{"formula": "Sc3PTe", "sg": "P21/m", "case": "(010) surface, 5.8 Å film", "xc": "DFT-PBEsol", "computed band-gap energy [eV]": 0.00}
{"formula": "Bi2MgSr", "sg": "No. 139", "xc": "WC", "computed band-gap energy [eV]": 0.00}
{"formula": "CrMoTa4", "sg": "No. 123", "case": "(110)-oriented surface, 8.9 Å slab", "xc": "DFT-HSE06", "computed band-gap energy [eV]": 0.00}
{"formula": "TaTi2Ge2", "sg": "No. 127", "case": "(100)-oriented surface, 13.5 Å slab", "xc": "SCAN+rVV10", "computed band-gap energy [eV]": 0.00}
{"formula": "ordered In0.5Ga0.5AlBSb3", "sg": "No. 1", "xc": "DFT-HSE06", "computed band-gap energy [eV]": 0.47}
{"formula": "Nb6CP2", "sg": "No. 12", "case": "(110)-oriented surface, 6.3 Å slab", "xc": "DFT-HSE06", "computed band-gap energy [eV]": 0.00}
{"formula": "NaAg2AsO4", "sg": "I-42m", "case": "(100) surface, 7.4 Å film", "xc": "HISS", "computed band-gap energy [eV]": 2.65}
{"formula": "ordered Cd0.5Hg0.5S0.25Te0.75", "sg": "No. 160", "case": "(11-20)-oriented surface, 4.5 Å slab", "xc": "DFT-HSE06", "computed band-gap energy [eV]": 2.30}
{"formula": "In2RhMg", "sg": "No. 63", "case": "(001)-oriented surface, 12.6 Å slab", "xc": "DFT-HSE06", "computed band-gap energy [eV]": 0.00}
{"formula": "InAg2ScO4", "sg": "No. 164", "case": "(10-10)-oriented surface, 5.6 Å slab", "xc": "DFT-r2SCAN", "computed band-gap energy [eV]": 1.30}
{"formula": "orthorhombic perovskite NbSrO3", "case": "(100)-oriented surface, 8.5 Å slab", "xc": "DFT-HSE06", "computed band-gap energy [eV]": 0.00}
{"formula": "TiCuGe", "sg": "No. 62", "case": "(010)-oriented surface, 5.7 Å slab", "xc": "DFT-PBEsol", "computed band-gap energy [eV]": 0.00}